formula, symmetry, system, functional, remark, result
(110) intermetallic Ba2AuCu surface, "Fm-3m, #225", d_slab = 11.0 Å, PBEsol, doubtful, density of states N(E) averaged over approximately EF ± 0.2 eV 1.025 states/eV per atom
MgLaNi2Si2, P-3m1, "(11-20) surface, 8.2 Å film", HSE06, -, density of states N(E) averaged over approximately EF ± 0.2 eV 0.544 states/eV per atom
Nb2Te3, C2/m, "(100) surface, 18.6 Å film", LDA, -, density of states N(E) averaged over approximately EF ± 0.2 eV 0.575 states/eV per atom
ScCoFeGe2, I-4m2, "(100) surface, 3.9 Å film", HSE06, -, density of states N(E) averaged over approximately EF ± 0.2 eV 0.329 states/eV per atom; spin polarization near the Fermi level 33.25 %; largest local magnetic moment (spin contribution) 2.877 μ_B
RhPdO2 (rhodium palladium oxide), "R-3m, #166", -, PBEsol, -, density of states N(E) averaged over approximately EF ± 0.2 eV 0.164 states/eV per atom; avg. Fermi velocity vF 5.355 10⁵ m/s
V3SiC, Pnma, "(001) surface, 5.6 Å film", vdW-DF3-opt2, -, density of states N(E) averaged over approximately EF ± 0.2 eV 1.077 states/eV per atom
(100) tetragonal MnRh2Sb surface, -, d_slab = 8.2 Å, r²SCAN, -, density of states N(E) averaged over approximately EF ± 0.2 eV 0.493 states/eV per atom; spin polarization near the Fermi level 19.82 %; largest local magnetic moment (spin contribution) 4.452 μ_B
BaNiGe2 (barium nickel germanide), "R-3m, #166", "(11-20) face, d_slab = 8.1 Å", PBEsol, -, density of states N(E) averaged over approximately EF ± 0.2 eV 0.674 states/eV per atom
ZrCo2As2 (zirconium cobalt arsenide), "P4/nmm, #129", "(100) face, d_slab = 4.0 Å", PBEsol, -, density of states N(E) averaged over approximately EF ± 0.2 eV 0.634 states/eV per atom; largest local magnetic moment (spin contribution) 0.010 μ_B
Ta3V3Rh2, R32, "(10-10) surface, 8.0 Å film", r²SCAN, -, density of states N(E) averaged over approximately EF ± 0.2 eV 1.116 states/eV per atom
Mg3YCu3, -, "(0001) film, about 9 Å thick (on the ordered crystal's own axes), with Zn for the outermost Mg", r²SCAN, -, density of states N(E) averaged over approximately EF ± 0.2 eV 0.409 states/eV per atom
intermetallic LaPt, -, "film, in (110) orientation,, ca. 13 Å thick, outermost lanthanum exchanged for gadolinium", r²SCAN, -, density of states N(E) averaged over approximately EF ± 0.2 eV 0.526 states/eV per atom; spin polarization near the Fermi level 0.02 %; largest local magnetic moment (spin contribution) 7.059 μ_B
TiW3N4 (titanium tungsten nitride), "Imm2, #44", -, PBEsol, -, density of states N(E) averaged over approximately EF ± 0.2 eV 0.380 states/eV per atom
intermetallic NiAu2Zn3, -, "film, in (101) orientation,, film thickness ~9 Å, plane indexed on the ordered lattice", PBEsol, -, density of states N(E) averaged over approximately EF ± 0.2 eV 0.321 states/eV per atom
(10-10) intermetallic YPd2Sn surface, "P63/mmc, #194", d_slab = 7.8 Å, r²SCAN, -, density of states N(E) averaged over approximately EF ± 0.2 eV 0.695 states/eV per atom
(101) intermetallic PdAg4Zn5 surface, "P4/mmm, #123", d_slab = 9.1 Å, HSE12s, -, density of states N(E) averaged over approximately EF ± 0.2 eV 0.274 states/eV per atom
(100) intermetallic V5Mo7 surface, "C2/m, #12", d_slab = 12.9 Å, r2SCAN+SOC, doubtful, density of states N(E) averaged over approximately EF ± 0.2 eV 0.739 states/eV per atom
tungsten dioxide, "Fm-3m, #225", -, OFR2, -, density of states N(E) averaged over approximately EF ± 0.2 eV 1.497 states/eV per atom; avg. Fermi velocity vF 1.986 10⁵ m/s
NbTi2Mo2S10 (niobium titanium molybdenum sulfide), "Cm, #8", "two-dimensional structure, layer count 1", HSE06+D3(BJ), -, density of states N(E) averaged over approximately EF ± 0.2 eV 0.328 states/eV per atom
Ni6In2C (nickel indium carbide), "Fm-3m, #225", -, PBEsol, -, density of states N(E) averaged over approximately EF ± 0.2 eV 0.657 states/eV per atom; GH 55.71 GPa; E_Hill 151.9 GPa; elastic tensor component C11 239.7 GPa; elastic tensor component C12 158.4 GPa; elastic tensor component C44 68.81 GPa
intermetallic La3Cu2Sn2, "Immm, #71", -, PBEsol, -, density of states N(E) averaged over approximately EF ± 0.2 eV 0.905 states/eV per atom; spin polarization near the Fermi level 12.89 %; GH 22.47 GPa; E_Hill 60.02 GPa; largest local magnetic moment (spin contribution) 0.099 μ_B; Poisson's ratio (Voigt–Reuss–Hill average) 0.336
intermetallic SrIrIn2, -, "film, in (001) orientation,, ca. 8 Å thick, outermost indium exchanged for aluminum", rMS-RPBEl, -, density of states N(E) averaged over approximately EF ± 0.2 eV 0.482 states/eV per atom
(10-10) intermetallic Rh2Pd7 surface, "P-31m, #162", d_slab = 12.3 Å, r²SCAN, -, density of states N(E) averaged over approximately EF ± 0.2 eV 1.933 states/eV per atom
Na6MgSn2, C2/m, "(001) surface, 9.2 Å film", SOGGA, -, density of states N(E) averaged over approximately EF ± 0.2 eV 0.135 states/eV per atom
(100) intermetallic SrAg5In surface, "I-4m2, #119", d_slab = 3.6 Å, PBEsol, doubtful, density of states N(E) averaged over approximately EF ± 0.2 eV 0.460 states/eV per atom
(110) Zr8C3N2 surface, "C2/m, #12", d_slab = 16.7 Å, HSE06, -, density of states N(E) averaged over approximately EF ± 0.2 eV 0.437 states/eV per atom
Zr2InN (zirconium indium nitride), "R-3m, #166", "(11-20) face, d_slab = 9.8 Å", HSE06, -, density of states N(E) averaged over approximately EF ± 0.2 eV 0.334 states/eV per atom
(110) intermetallic MgNb2Ir3 surface, "P4/mmm, #123", d_slab = 6.2 Å, r2SCAN+SOC, -, density of states N(E) averaged over approximately EF ± 0.2 eV 0.657 states/eV per atom
intermetallic PtNi8, "I4/mmm, #139", -, HSE06, -, density of states N(E) averaged over approximately EF ± 0.2 eV 0.324 states/eV per atom; spin polarization near the Fermi level -34.03 %; largest local magnetic moment (spin contribution) 1.091 μ_B
(100) intermetallic ScPdAuAg surface, "I-4m2, #119", d_slab = 6.0 Å, PBEsol, -, density of states N(E) averaged over approximately EF ± 0.2 eV 0.831 states/eV per atom
PdAuAg, C2, "(100) surface, 4.6 Å film", HSE06, -, density of states N(E) averaged over approximately EF ± 0.2 eV 0.285 states/eV per atom
Ti5In2Sb (titanium indium antimonide), "I4/mmm, #139", "(100) face, d_slab = 8.3 Å", WC, -, density of states N(E) averaged over approximately EF ± 0.2 eV 1.120 states/eV per atom